First-principles data

## elementary step Si(CH3)2(CHCH2)* + * → Si(CH3)(CHCH2)* + CH3* on Cu(111)
optB88-vdW//rev-vdW-DF2 results
remark: the same calculation in rev-vdW-DF2 missed its lab check
forward activation barrier from the adsorbed reactant: 1.48 eV